Relaxed structures from a DFT study of the reaction Si-C + HBr → Si-Br + H-C of one molecule with one Si-C bond in amorphous silicon oxycarbide with 9% C and no H (modelled as Si42C10O64)

They can include metastable forms, forms that only their symmetry keeps from distorting, and reference structures, such as a clean host or a free molecule. Many lattices were held, and may come from another functional. Learned potentials proposed many of the starting structures, and made any amorphous part.

A cell of the film with the gas or its products, at a minimum along the reaction's path (1 Br, 10 C, 1 H, 64 O and 42 Si atoms), relaxed in r2SCAN+rVV10:
118
Lattice="12.1767 0.158 0.2167 0.1586 11.6059 -0.4266 0.2166 -0.4225 12.1184" pbc="T T T"
Si 0.806 10.464 -0.303
Si 2.393 4.063 0.121
O 7.119 9.657 0.134
Si 4.488 6.029 0.259
C 3.733 2.803 0.542
C 4.91 7.86 0.495
Si 3.112 8.608 0.624
Si 11.952 4.843 0.828
Si 5.468 3.287 0.911
O 3.489 0.152 0.988
O 10.77 5.913 1.009
O 6.446 1.956 1.051
C 11.402 3.064 1.125
C 1.702 7.454 1.098
Si 9.454 2.896 1.208
O 0.53 10.086 1.245
C 8.349 4.518 1.364
Si 7.719 9.909 1.583
C 1.308 4.542 1.673
Si 3.16 1.542 1.766
O 3.82 5.765 1.81
O 7.689 11.472 1.768
O 9.279 9.605 1.889
O 3.17 9.654 1.863
Si 9.565 5.661 2.006
Si 0.587 8.648 1.979
O 1.596 1.749 2.173
Si 2.24 6.062 2.268
Si 5.754 7.76 2.265
O 11.312 8.127 2.26
Si 7.306 1.42 2.356
Si 0.539 2.976 2.389
O 5.729 3.885 2.43
O 8.942 7.071 2.409
O 8.777 2.105 2.479
O 6.928 8.857 2.507
O 6.403 6.316 2.55
H 10.255 11.283 2.588
Si 7.02 4.815 2.7
Si 9.82 8.374 2.763
O 5.271 10.865 2.96
O 3.945 1.569 3.185
Si 4.088 9.766 3.171
O 10.218 4.919 3.308
O 4.665 8.256 3.388
O 1.004 8.866 3.529
O 6.496 1.533 3.769
O 2.031 6.53 3.847
Si 5.096 0.774 4.005
Br 10.711 0.08 4.239
O 12.265 3.151 4.173
O 7.729 4.578 4.152
O 9.752 8.467 4.37
O 3.187 10.339 4.353
Si 9.289 4.646 4.626
Si 1.149 7.702 4.644
O 11.895 7.186 5.23
O 9.855 3.28 5.286
O 9.527 5.973 5.518
Si 10.301 7.408 5.468
Si 3.495 11.421 5.521
O 4.72 0.589 5.584
Si 11.451 3.037 5.58
O 2.174 0.931 5.948
O 1.714 8.453 5.984
O 11.801 1.672 6.405
O 11.819 4.221 6.635
O 3.361 10.475 6.844
O 9.968 8.06 6.89
O 0.83 10.936 6.933
Si 0.919 0.916 6.976
Si 1.916 9.696 7.039
Si 11.169 4.581 8.086
O 1.394 1.852 8.216
O 9.616 4.062 8.227
O 11.313 6.186 8.212
Si 10.343 7.465 8.333
O 1.861 9.074 8.523
O 2.377 4.378 8.794
O 11.03 8.736 9.05
O 7.068 3.379 9.107
O 9.036 6.924 9.133
Si 1.352 3.149 9.221
O 4.98 4.952 9.156
O 3.378 6.998 9.208
Si 8.684 3.307 9.325
O 12.012 3.871 9.263
O 9.161 1.755 9.436
Si 3.454 5.375 9.532
Si 2.322 8.149 9.749
O 4.672 2.488 9.944
Si 5.725 3.748 9.962
O 9.883 10.981 10.062
O 6.888 7.881 10.207
O 1.157 7.185 10.38
Si 10.559 9.536 10.369
Si 8.422 7.433 10.533
O 3.599 0.176 10.553
Si 9.905 0.975 10.643
O 11.489 1.338 10.65
O 8.884 4.022 10.766
Si 3.569 1.757 10.907
C 1.826 2.494 10.911
O 5.27 9.824 10.914
O 9.472 8.559 11.07
Si 3.888 10.594 11.222
C 2.659 9.23 11.258
O 11.873 9.742 11.251
O 0.531 4.958 11.35
C 3.2 5.225 11.356
Si 6.106 8.56 11.46
Si 0.384 1.493 11.626
Si 1.594 6.18 11.586
O 8.244 6.317 11.698
C 6.081 4.279 11.777
Si 7.926 4.723 11.891
O 0.968 0.041 12.091
O 9.298 1.514 12.051

A cell of the film after the reaction (1 Br, 10 C, 1 H, 64 O and 42 Si atoms), relaxed in r2SCAN+rVV10:
118
Lattice="12.1767 0.158 0.2167 0.1586 11.6059 -0.4266 0.2166 -0.4225 12.1184" pbc="T T T"
Si 0.743 10.493 -0.263
O 0.672 0.514 0.072
Si 2.302 3.97 0.157
O 7.163 9.303 0.159
Si 4.399 5.961 0.299
C 3.71 2.773 0.538
C 4.827 7.776 0.552
C 11.117 3.1 0.675
Si 3.048 8.559 0.677
Si 11.851 4.775 0.82
Si 9.244 2.888 0.912
Si 5.437 3.279 0.899
O 6.375 1.929 0.998
O 10.724 5.918 0.989
O 3.511 0.11 1.059
C 1.638 7.393 1.142
C 8.265 4.52 1.323
O 0.469 10.035 1.261
O 7.524 11.367 1.456
Si 7.681 9.802 1.583
H 11.356 2.67 1.661
C 1.167 4.391 1.734
Si 3.342 1.524 1.823
O 3.719 5.651 1.841
O 3.122 9.609 1.912
Si 9.525 5.623 1.981
Si 0.529 8.605 2.006
O 9.218 9.616 2.027
Si 7.298 1.306 2.219
O 8.742 2.026 2.225
Si 2.145 5.976 2.3
Si 5.703 7.696 2.327
O 11.255 8.093 2.283
O 5.714 3.832 2.433
O 1.908 1.797 2.494
O 8.92 7.017 2.485
O 6.352 6.257 2.636
O 6.872 8.802 2.56
Si 7.003 4.759 2.716
Si 9.778 8.347 2.824
Si 0.822 2.889 2.919
O 5.281 10.761 2.99
O 4.24 1.563 3.165
O 10.232 4.809 3.218
Si 4.054 9.717 3.21
Br 11.437 1.3 3.364
O 4.601 8.195 3.437
O 0.956 8.832 3.557
O 6.697 1.324 3.746
O 1.996 6.483 3.869
Si 5.253 0.662 4.03
O 7.786 4.464 4.127
O 0.573 3.414 4.431
O 9.777 8.472 4.429
O 3.176 10.349 4.378
Si 9.359 4.585 4.58
Si 1.146 7.672 4.673
O 10.043 3.319 5.313
O 11.907 7.146 5.284
O 9.541 5.943 5.431
Si 10.314 7.367 5.489
O 4.828 0.507 5.602
Si 3.571 11.394 5.556
Si 11.612 3.144 5.765
O 2.292 0.945 6.026
O 1.745 8.429 5.995
O 11.891 1.701 6.463
O 11.835 4.273 6.889
O 9.977 7.964 6.924
O 3.427 10.421 6.863
O 0.904 10.928 6.94
Si 0.996 0.912 7.01
Si 1.965 9.668 7.054
O 1.423 1.861 8.252
O 9.544 4.124 8.29
Si 11.114 4.584 8.291
Si 10.323 7.448 8.398
O 11.298 6.174 8.462
O 1.874 9.055 8.544
O 2.268 4.411 8.826
O 6.985 3.357 9.091
O 8.958 6.976 9.129
O 11.047 8.729 9.051
O 4.889 4.915 9.161
O 9.124 1.743 9.271
Si 1.311 3.139 9.263
Si 8.598 3.283 9.305
O 3.342 6.987 9.294
O 11.925 3.775 9.43
Si 3.38 5.356 9.576
Si 2.28 8.146 9.803
O 4.613 2.441 9.934
O 9.758 10.903 9.911
Si 5.646 3.716 9.958
O 6.786 7.806 10.19
Si 10.525 9.537 10.34
O 1.11 7.183 10.435
Si 9.816 0.89 10.464
O 11.436 1.117 10.487
Si 8.354 7.461 10.543
O 3.599 0.113 10.613
O 8.782 3.946 10.776
Si 3.533 1.704 10.917
C 1.784 2.423 10.907
O 9.464 8.549 11.059
O 5.277 9.771 11.057
O 11.815 9.833 11.239
C 2.611 9.226 11.315
Si 3.887 10.548 11.301
O 0.517 4.911 11.395
C 3.125 5.16 11.397
Si 0.27 1.437 11.465
Si 6.045 8.427 11.499
Si 1.544 6.15 11.621
O 8.222 6.296 11.668
O 9.091 1.432 11.814
C 6.009 4.266 11.769
Si 7.839 4.731 11.867

A cell of the film with the gas or its products, at a minimum along the reaction's path (1 Br, 10 C, 1 H, 64 O and 42 Si atoms), relaxed in r2SCAN+rVV10:
118
Lattice="12.1767 0.158 0.2167 0.1586 11.6059 -0.4266 0.2166 -0.4225 12.1184" pbc="T T T"
Si 0.769 10.432 -0.308
Si 2.333 4.024 0.102
O 7.132 9.504 0.147
Si 4.43 5.993 0.252
C 3.675 2.768 0.533
C 4.857 7.817 0.498
Si 3.063 8.569 0.621
Si 11.892 4.804 0.814
Si 5.405 3.265 0.901
O 3.436 0.113 0.994
O 6.405 1.961 1.041
O 10.708 5.87 0.994
C 11.35 3.023 1.106
C 1.644 7.421 1.087
Si 9.404 2.842 1.202
O 0.487 10.07 1.246
C 8.295 4.475 1.365
Si 7.671 9.867 1.601
C 1.247 4.504 1.661
O 7.531 11.431 1.671
Si 3.109 1.506 1.76
O 3.76 5.721 1.803
O 3.111 9.609 1.866
Si 9.507 5.637 2
Si 0.526 8.621 1.965
O 9.22 9.643 1.987
O 1.545 1.711 2.167
O 11.248 8.107 2.209
Si 7.249 1.375 2.335
Si 2.178 6.028 2.255
Si 5.7 7.725 2.272
Si 0.482 2.935 2.367
O 5.659 3.863 2.434
O 8.895 7.058 2.394
O 8.737 2.027 2.469
O 6.862 8.83 2.533
O 6.354 6.282 2.55
Si 6.971 4.782 2.694
Si 9.774 8.361 2.765
O 5.202 10.825 2.966
O 3.904 1.542 3.173
Si 4.027 9.721 3.176
O 10.16 4.895 3.302
O 4.601 8.209 3.389
O 0.899 8.839 3.53
O 6.448 1.485 3.757
O 1.967 6.517 3.822
Si 5.042 0.736 4.005
O 12.167 3.064 4.137
O 7.673 4.536 4.146
H 4.464 4.081 4.156
O 9.743 8.432 4.374
O 3.124 10.287 4.357
Si 9.233 4.604 4.619
Si 1.088 7.67 4.638
O 11.851 7.126 5.243
O 9.786 3.223 5.261
Br 3.987 4.199 5.503
O 9.475 5.926 5.518
Si 10.258 7.357 5.473
Si 3.434 11.381 5.516
O 4.661 0.547 5.582
Si 11.379 2.965 5.559
O 2.102 0.878 5.923
O 1.661 8.418 5.975
O 11.715 1.573 6.335
O 11.758 4.134 6.626
O 3.301 10.445 6.846
Si 0.836 0.86 6.938
O 9.91 8.014 6.888
O 0.763 10.885 6.923
Si 1.86 9.657 7.033
Si 11.111 4.526 8.072
O 1.299 1.815 8.172
O 9.559 4.008 8.222
O 11.257 6.132 8.179
Si 10.294 7.415 8.328
O 1.811 9.037 8.518
O 2.329 4.33 8.772
O 10.995 8.684 9.038
O 7.014 3.335 9.102
O 4.926 4.912 9.148
O 8.994 6.876 9.137
Si 1.296 3.103 9.193
O 3.323 6.956 9.195
Si 8.628 3.255 9.321
O 11.959 3.84 9.259
O 9.102 1.701 9.429
Si 3.399 5.334 9.518
Si 2.275 8.112 9.742
O 4.619 2.447 9.932
Si 5.67 3.708 9.952
O 9.842 10.928 10.055
O 6.842 7.834 10.2
O 1.107 7.152 10.371
Si 10.53 9.485 10.36
Si 8.381 7.392 10.537
O 3.573 0.13 10.557
Si 9.852 0.923 10.634
O 11.435 1.293 10.634
O 8.828 3.966 10.764
Si 3.521 1.714 10.896
C 1.776 2.449 10.885
O 5.262 9.799 10.969
O 9.455 8.501 11.067
O 11.847 9.699 11.235
Si 3.86 10.552 11.232
O 0.477 4.922 11.341
C 3.143 5.188 11.345
C 2.625 9.192 11.252
Si 6.076 8.501 11.47
Si 0.332 1.453 11.605
Si 1.538 6.146 11.577
O 8.2 6.266 11.694
C 6.024 4.247 11.771
Si 7.873 4.677 11.886
O 9.246 1.469 12.04
O 0.928 0.008 12.076

A cell of the film after the reaction (1 Br, 10 C, 1 H, 64 O and 42 Si atoms), relaxed in r2SCAN+rVV10:
118
Lattice="12.1767 0.158 0.2167 0.1586 11.6059 -0.4266 0.2166 -0.4225 12.1184" pbc="T T T"
Si 0.881 10.454 -0.339
Si 2.485 4.102 0.012
O 7.169 9.739 0.122
Si 4.554 6.071 0.2
C 4.967 7.903 0.434
C 3.735 2.776 0.518
Si 3.174 8.65 0.577
O 3.518 0.129 0.898
Si 5.462 3.28 0.93
Si 12.087 4.761 1.027
C 1.751 7.531 1.049
O 6.457 1.969 1.119
O 0.624 10.17 1.235
Si 9.466 2.855 1.339
C 11.479 2.996 1.316
C 8.385 4.502 1.437
O 10.945 5.824 1.361
C 1.573 4.663 1.545
Si 7.726 9.938 1.605
Si 3.126 1.48 1.712
O 3.939 5.895 1.781
O 3.248 9.68 1.833
Si 0.606 8.707 1.931
O 9.269 9.632 1.937
O 7.613 11.479 1.883
O 11.321 8.218 2.119
O 1.532 1.552 2.15
Si 9.617 5.58 2.182
Si 2.36 6.206 2.204
Si 5.758 7.76 2.221
H 1.881 3.923 2.268
O 5.693 3.914 2.437
Si 7.265 1.428 2.459
O 6.454 6.339 2.489
O 9.029 7.029 2.509
O 6.92 8.859 2.476
O 8.749 2.087 2.604
Si 6.995 4.829 2.723
Si 9.864 8.392 2.75
Si 0.306 2.437 2.79
O 3.911 1.526 3.117
O 5.276 10.863 3.093
Si 4.102 9.746 3.188
O 4.674 8.231 3.363
O 10.129 4.725 3.487
O 0.916 8.901 3.511
O 2.101 6.651 3.778
O 6.411 1.569 3.853
Si 5.008 0.796 4.054
O 11.445 2.16 4.188
O 7.598 4.632 4.223
O 3.13 10.27 4.336
Br 1.606 3.572 4.395
O 9.862 8.496 4.365
Si 1.121 7.715 4.598
Si 9.131 4.598 4.775
O 11.905 7.097 5.16
O 9.468 3.185 5.505
Si 10.322 7.38 5.454
Si 3.285 11.404 5.482
O 4.455 0.689 5.589
O 9.468 5.982 5.555
Si 11.019 2.673 5.713
O 1.816 0.744 5.882
O 1.626 8.447 5.969
O 11.591 3.962 6.569
O 11.425 1.429 6.687
O 3.221 10.489 6.832
O 10.035 8.061 6.877
Si 0.692 0.787 7.063
Si 1.82 9.65 7.067
O 0.675 10.828 7.099
Si 11.135 4.497 8.04
O 11.314 6.107 8.071
O 1.325 1.792 8.186
O 9.598 4.005 8.309
Si 10.393 7.415 8.305
O 1.84 8.994 8.524
O 2.435 4.313 8.755
O 7.096 3.331 9.147
O 5.034 4.933 9.129
O 9.111 6.87 9.144
O 3.396 6.963 9.126
O 11.08 8.668 9.06
Si 1.367 3.111 9.175
O 12.057 3.896 9.218
Si 8.696 3.242 9.408
O 9.152 1.687 9.544
Si 3.497 5.351 9.472
Si 2.346 8.084 9.728
O 4.692 2.493 9.942
Si 5.756 3.74 9.973
O 9.995 10.952 10.134
O 6.985 7.885 10.211
O 1.184 7.113 10.354
Si 10.635 9.477 10.387
O 3.623 0.169 10.474
Si 8.5 7.39 10.544
Si 9.939 0.949 10.75
O 11.489 1.436 10.74
O 8.913 3.951 10.846
O 5.337 9.837 10.823
Si 3.589 1.737 10.877
C 1.853 2.501 10.882
O 9.543 8.512 11.094
Si 3.938 10.577 11.127
C 2.717 9.212 11.199
C 3.258 5.253 11.293
O 11.96 9.65 11.257
Si 6.187 8.606 11.428
O 0.519 4.93 11.496
Si 1.61 6.152 11.594
Si 0.441 1.505 11.678
O 8.306 6.282 11.714
C 6.113 4.275 11.789
Si 7.97 4.698 11.949
O 1.03 0.02 11.988
O 9.353 1.455 12.181

A cell of the film with the gas or its products, at a minimum along the reaction's path (1 Br, 10 C, 1 H, 64 O and 42 Si atoms), relaxed in r2SCAN+rVV10:
118
Lattice="12.1767 0.158 0.2167 0.1586 11.6059 -0.4266 0.2166 -0.4225 12.1184" pbc="T T T"
Si 0.811 10.484 -0.328
Si 2.378 4.076 0.085
O 7.174 9.554 0.126
Si 4.474 6.045 0.236
C 3.72 2.82 0.516
C 4.899 7.868 0.479
Si 3.105 8.62 0.603
Si 11.936 4.855 0.796
Si 5.451 3.317 0.886
O 3.48 0.164 0.975
O 6.45 2.011 1.022
O 10.752 5.922 0.978
C 11.395 3.074 1.088
C 1.686 7.474 1.069
Si 9.45 2.893 1.184
O 0.523 10.119 1.224
C 8.339 4.525 1.349
C 1.292 4.556 1.643
Si 7.716 9.915 1.579
O 7.58 11.48 1.647
Si 3.155 1.557 1.742
O 3.802 5.775 1.788
O 3.151 9.66 1.848
Si 0.568 8.673 1.948
Si 9.551 5.685 1.985
O 9.265 9.688 1.962
O 1.591 1.763 2.15
Si 2.219 6.082 2.238
O 11.292 8.154 2.201
Si 7.296 1.424 2.314
Si 0.527 2.987 2.35
Si 5.745 7.775 2.252
O 5.703 3.912 2.419
O 8.939 7.104 2.384
O 8.784 2.075 2.45
O 6.397 6.331 2.531
O 6.908 8.879 2.513
Si 7.015 4.831 2.678
Si 9.815 8.41 2.75
O 5.248 10.872 2.941
O 3.951 1.59 3.154
Si 4.071 9.77 3.155
O 10.205 4.94 3.285
O 4.646 8.258 3.369
O 0.943 8.897 3.511
O 6.496 1.53 3.736
O 2.003 6.572 3.804
Si 5.09 0.781 3.984
O 12.213 3.115 4.119
O 7.716 4.584 4.13
H 4.476 4.088 4.169
O 3.171 10.337 4.338
O 9.777 8.488 4.359
Si 9.278 4.653 4.601
Si 1.126 7.727 4.619
O 9.832 3.273 5.246
O 11.888 7.188 5.226
Si 11.426 3.017 5.542
Br 3.967 4.201 5.504
O 9.518 5.977 5.496
Si 10.294 7.412 5.455
Si 3.484 11.429 5.497
O 4.712 0.591 5.561
O 2.154 0.928 5.907
O 1.701 8.472 5.957
O 11.766 1.626 6.318
O 11.803 4.187 6.607
O 3.349 10.491 6.827
Si 0.888 0.914 6.922
O 9.94 8.063 6.872
O 0.813 10.941 6.91
Si 1.906 9.709 7.016
Si 11.157 4.58 8.053
O 1.35 1.872 8.154
O 9.605 4.063 8.204
O 11.301 6.186 8.157
Si 10.334 7.466 8.309
O 1.856 9.088 8.5
O 2.377 4.385 8.755
O 11.035 8.736 9.016
O 7.059 3.39 9.086
O 4.973 4.968 9.135
O 9.039 6.923 9.124
Si 1.343 3.158 9.176
O 12.006 3.894 9.239
O 3.37 7.011 9.181
Si 8.673 3.311 9.304
O 9.148 1.757 9.411
Si 3.446 5.388 9.503
Si 2.319 8.164 9.725
O 4.664 2.502 9.916
Si 5.716 3.762 9.938
O 9.886 10.982 10.033
O 6.885 7.882 10.181
Si 10.572 9.539 10.338
O 1.151 7.203 10.353
O 3.618 0.183 10.539
Si 8.425 7.444 10.522
Si 9.898 0.977 10.614
O 11.481 1.346 10.615
O 8.873 4.022 10.747
Si 3.566 1.767 10.88
C 1.821 2.502 10.868
O 5.304 9.848 10.948
O 9.498 8.556 11.047
C 2.667 9.245 11.235
O 11.891 9.753 11.21
Si 3.904 10.604 11.213
O 0.52 4.974 11.323
C 3.187 5.24 11.329
Si 6.118 8.55 11.45
Si 0.377 1.505 11.587
Si 1.581 6.198 11.559
O 8.245 6.32 11.681
C 6.068 4.299 11.756
Si 7.918 4.73 11.87
O 9.292 1.521 12.021
O 0.972 0.06 12.059

A cell of the film with the gas or its products, at a minimum along the reaction's path (1 Br, 10 C, 1 H, 64 O and 42 Si atoms), relaxed in r2SCAN+rVV10:
118
Lattice="12.1767 0.158 0.2167 0.1586 11.6059 -0.4266 0.2166 -0.4225 12.1184" pbc="T T T"
Si 0.796 10.446 -0.331
Si 2.307 3.994 0.06
Si 4.385 5.939 0.129
C 4.685 7.747 0.172
C 3.666 2.766 0.53
Si 3.011 8.513 0.481
O 6.969 9.101 0.639
Si 11.869 4.813 0.772
Si 5.396 3.294 0.907
O 3.292 0.102 1.047
O 6.391 1.984 1.033
O 10.694 5.885 0.974
C 1.618 7.389 1
C 11.33 3.038 1.09
Si 9.386 2.866 1.187
H 5.068 7.762 1.206
O 0.594 10.072 1.233
C 8.259 4.523 1.377
O 7.511 11.386 1.539
C 1.236 4.512 1.602
O 3.774 5.722 1.697
Si 3.077 1.531 1.773
O 3.227 9.435 1.793
Si 0.553 8.601 1.905
Si 7.651 9.837 1.882
Si 9.492 5.672 1.984
O 11.258 8.141 2.114
O 9.254 9.71 2.073
O 1.524 1.746 2.195
Si 2.207 6.018 2.165
Si 7.265 1.336 2.267
O 8.743 2.001 2.429
Si 0.467 2.975 2.35
O 5.655 3.956 2.405
O 8.911 7.115 2.359
Si 6.969 4.816 2.778
Si 9.828 8.388 2.766
O 5.237 10.825 2.83
O 6.448 6.374 2.911
Si 4.086 9.706 3.098
O 3.92 1.562 3.162
O 7.145 9.017 3.21
O 10.147 4.921 3.283
O 4.718 8.283 3.546
O 0.923 8.773 3.475
O 6.489 1.441 3.7
O 2.053 6.481 3.749
Si 6.251 7.766 3.731
Si 5.071 0.718 3.928
O 12.2 3.145 4.135
O 7.706 4.44 4.189
O 3.117 10.366 4.191
O 9.875 8.369 4.374
Si 9.268 4.57 4.618
Si 1.154 7.607 4.574
O 9.831 3.186 5.239
O 11.949 7.025 5.22
Si 3.469 11.367 5.419
O 4.719 0.497 5.505
O 9.553 5.873 5.537
Si 10.364 7.289 5.474
Si 11.421 2.971 5.553
O 2.178 0.903 5.908
Br 6.592 7.46 5.865
O 1.74 8.369 5.893
O 11.78 1.562 6.282
O 11.76 4.127 6.647
O 3.361 10.385 6.718
O 0.826 10.845 6.819
Si 0.888 0.833 6.891
O 10.049 7.982 6.881
Si 1.919 9.616 6.94
Si 11.103 4.501 8.094
O 1.307 1.754 8.161
O 9.544 4.003 8.225
O 11.255 6.101 8.266
Si 10.323 7.415 8.356
O 1.849 9.014 8.431
O 2.303 4.281 8.704
O 7.003 3.315 9.073
O 4.907 4.875 9.101
O 3.308 6.914 9.137
O 8.973 6.953 9.132
O 10.985 8.682 9.1
Si 1.291 3.05 9.167
Si 8.612 3.239 9.317
O 11.944 3.763 9.253
O 9.089 1.686 9.412
Si 3.369 5.285 9.453
Si 2.284 8.099 9.674
O 4.608 2.424 9.916
Si 5.657 3.682 9.922
O 9.824 10.926 10.084
O 1.105 7.153 10.309
O 6.931 8.09 10.266
Si 10.518 9.495 10.415
O 3.627 0.106 10.588
Si 9.832 0.924 10.632
O 11.416 1.28 10.629
Si 8.392 7.447 10.555
O 8.802 3.942 10.767
Si 3.526 1.692 10.898
C 1.768 2.409 10.861
O 9.438 8.539 11.161
C 2.634 9.205 11.177
O 0.418 4.909 11.273
C 3.089 5.119 11.264
O 11.843 9.703 11.275
O 5.372 9.932 11.251
Si 3.885 10.559 11.296
Si 1.504 6.111 11.497
Si 0.314 1.451 11.593
O 8.147 6.255 11.617
Si 6.088 8.522 11.58
C 6.002 4.228 11.729
Si 7.839 4.677 11.869
O 9.22 1.501 12.021
O 0.912 0.021 12.081

A cell of the film after the reaction (1 Br, 10 C, 1 H, 64 O and 42 Si atoms), relaxed in r2SCAN+rVV10:
118
Lattice="12.1767 0.158 0.2167 0.1586 11.6059 -0.4266 0.2166 -0.4225 12.1184" pbc="T T T"
Si 0.829 10.476 -0.33
Si 2.3 3.985 0.042
Si 4.399 5.951 0.093
Si 3.026 8.486 0.366
C 3.663 2.764 0.531
Si 11.873 4.83 0.776
Si 5.394 3.298 0.908
O 6.804 8.996 0.875
O 6.391 1.991 1.037
O 10.717 5.915 1.012
C 1.622 7.401 0.962
O 3.208 0.092 1.068
C 11.33 3.062 1.1
Si 9.384 2.882 1.198
O 0.703 10.097 1.242
C 8.26 4.542 1.383
O 7.485 11.366 1.515
C 1.258 4.527 1.587
O 3.822 5.832 1.67
O 3.461 9.302 1.682
Si 3.063 1.535 1.78
Si 0.565 8.615 1.871
Si 9.493 5.692 1.996
O 11.239 8.241 2.043
Si 7.582 9.839 2.005
Si 2.235 6.044 2.128
O 9.195 9.736 2.132
O 1.524 1.774 2.231
Si 7.269 1.321 2.256
O 8.742 1.995 2.426
Si 0.471 3.006 2.361
O 5.648 3.978 2.398
O 8.921 7.139 2.366
Si 6.963 4.832 2.787
Si 9.832 8.417 2.768
O 5.289 10.806 2.822
O 6.463 6.391 2.952
O 3.941 1.548 3.145
Si 4.142 9.671 3.063
O 10.134 4.931 3.295
O 0.924 8.743 3.446
O 7.17 9.033 3.383
O 6.504 1.428 3.698
O 2.076 6.472 3.718
O 4.732 8.291 3.66
Si 6.258 7.755 3.816
Si 5.086 0.703 3.916
O 12.197 3.191 4.143
O 3.1 10.386 4.061
O 7.697 4.428 4.193
O 9.931 8.365 4.374
Si 1.157 7.576 4.542
Si 9.254 4.576 4.627
O 9.823 3.194 5.246
O 11.965 6.973 5.192
Si 3.434 11.345 5.336
O 4.697 0.476 5.48
O 9.542 5.881 5.547
Si 10.39 7.275 5.474
Si 11.414 2.995 5.557
O 2.146 0.882 5.852
Br 6.58 7.358 5.943
O 1.721 8.346 5.861
O 11.767 1.579 6.272
O 3.332 10.352 6.625
O 11.746 4.148 6.657
O 0.802 10.833 6.776
Si 0.875 0.822 6.859
O 10.111 7.976 6.888
Si 1.892 9.602 6.891
O 1.308 1.724 8.139
Si 11.092 4.499 8.111
O 9.535 3.995 8.233
O 11.235 6.095 8.323
Si 10.329 7.431 8.38
O 1.822 9.014 8.387
O 2.294 4.244 8.677
O 6.996 3.319 9.074
O 4.893 4.882 9.1
O 3.238 6.883 9.073
O 10.985 8.697 9.134
Si 1.285 3.016 9.151
O 11.939 3.733 9.247
O 8.958 7.016 9.151
Si 8.603 3.235 9.326
O 9.072 1.679 9.429
Si 3.339 5.259 9.43
Si 2.25 8.101 9.633
O 4.599 2.431 9.91
Si 5.65 3.687 9.919
O 9.822 10.923 10.133
O 1.087 7.159 10.3
O 7.025 8.267 10.381
Si 10.536 9.499 10.465
O 3.664 0.106 10.604
O 11.404 1.288 10.639
Si 8.422 7.49 10.601
Si 9.822 0.924 10.65
H 4.608 7.223 10.688
O 8.798 3.952 10.768
Si 3.531 1.69 10.899
C 1.764 2.394 10.85
C 2.628 9.231 11.126
O 9.502 8.521 11.249
O 0.395 4.911 11.262
C 3.075 5.094 11.25
O 11.863 9.716 11.315
Si 3.891 10.568 11.322
O 5.397 9.994 11.391
Si 1.494 6.103 11.475
Si 0.303 1.467 11.598
O 8.121 6.269 11.612
C 6.001 4.226 11.725
Si 6.095 8.562 11.677
C 4.79 7.297 11.774
Si 7.834 4.687 11.871
O 9.215 1.522 12.03
O 0.9 0.05 12.104

A cell of the film after the reaction (1 Br, 10 C, 1 H, 64 O and 42 Si atoms), relaxed in r2SCAN+rVV10:
118
Lattice="11.4653 -0.0098 0.0348 -0.0104 11.7536 -0.1837 0.0364 -0.1831 11.8966" pbc="T T T"
Si 0.873 6.254 -0.061
O 1.092 7.86 -0.034
Si 8.165 8.581 0.085
O 3.362 0.534 0.223
Si 5.344 9.409 0.239
Si 2.55 3.949 0.328
O 0.151 10.302 0.379
O 9.172 5.362 0.61
Si 5.614 3.843 0.715
O 1.123 3.33 0.81
C 9.806 8.21 0.938
Si 8.655 3.885 1.078
O 3.956 9.189 1.097
C 6.959 9.485 1.182
C 8.101 0.985 1.476
Si 9.97 6.429 1.531
C 3.868 3.882 1.618
C 0.265 5.864 1.662
Si 3.125 0.117 1.778
Si 0.392 10.807 1.883
Si 7.572 11.119 1.948
O 11.258 0.536 2.014
H 7.466 1.728 1.978
Si 0.15 3.953 1.973
C 7 4.024 2.014
O 4.143 6.739 1.967
C 9.959 3.184 2.128
O 1.986 10.833 2.068
O 4.552 11.413 2.162
Si 9.871 1.312 2.326
O 9.136 10.735 2.253
O 6.794 6.928 2.381
Si 3.782 8.263 2.418
O 2.721 1.458 2.546
Si 9.675 9.235 2.524
Si 6.895 8.504 2.717
Si 3.885 5.353 2.764
O 2.184 8.079 2.863
Si 3.741 2.594 2.995
O 9.36 6.209 3.04
O 11.2 9.683 2.967
Si 6.771 5.494 3.066
Si 1.243 6.703 3.12
O 5.282 2.089 3.234
O 0.787 3.57 3.435
O 8.407 8.679 3.432
O 6.754 11.315 3.385
C 5.273 8.974 3.527
Si 5.197 10.813 3.515
O 5.26 5.026 3.589
Si 6.446 3.084 3.822
Si 9.529 3.062 3.948
O 9.992 1.479 4.007
C 2.493 5.645 3.987
O 7.961 2.776 4.241
O 0.059 6.764 4.271
O 3.114 3.064 4.43
Si 10.101 5.987 4.48
Si 1.827 4.045 4.576
O 7.426 5.5 4.562
O 4.213 11.239 4.739
O 10.056 4.367 4.786
O 4.603 6.984 5.058
Si 5.502 8.285 5.223
Si 3.108 6.589 5.452
O 9.356 6.726 5.698
O 6.959 7.797 5.726
Si 7.772 6.406 5.87
O 2.18 7.89 5.858
Br 5.728 3.187 5.958
O 1.118 4.095 6.043
Si 4.149 10.656 6.258
O 4.955 9.257 6.367
O 3.437 5.781 6.829
O 2.68 10.299 6.847
O 7.54 5.625 7.245
Si 2.013 8.845 7.192
O 5.041 -0.055 7.25
Si 0.923 4.443 7.621
O 0.489 9.137 7.656
O 1.294 5.988 8.034
O 10.869 4.51 8.226
Si 2.863 6.364 8.238
O 2.861 7.99 8.346
O 1.953 3.479 8.44
O 10.322 7.247 8.478
O 9.508 9.982 8.537
Si 5.822 0.012 8.635
O 6.645 1.391 8.696
Si 10.687 8.822 8.675
O 6.895 10.578 8.729
Si 7.481 5.298 8.826
O 4.611 3.054 8.884
O 7.067 3.806 9.226
Si 10.438 5.781 9.213
Si 3.261 3.766 9.367
O 3.487 5.407 9.38
O 6.351 6.29 9.435
Si 6.038 2.629 9.552
O 8.899 5.485 9.564
Si 8.305 10.503 9.557
O 4.588 0.161 9.697
O 11.103 8.906 10.216
O 8.4 0.191 10.568
O 11.359 5.77 10.593
O 8.307 9.306 10.647
O 3.037 3.092 10.829
Si 6.134 6.507 11.024
O 5.272 7.887 11.185
Si 4.805 0.404 11.285
C 5.959 1.989 11.392
O 5.467 10.694 11.453
Si 7.816 1.345 11.625
O 8.578 2.805 11.589
O 7.567 6.957 11.629
O 5.665 5.059 11.667
O 2.325 5.316 11.756
Si 11.304 8.651 11.771
